Simulation summary

CrNi3Sb4(10-10) slab [P-3m1]
functional: r²SCAN
work function: 4.7 eV

Rb3Au7 [Cmmm], (110) surface
functional: r²SCAN
work function: 2.6 eV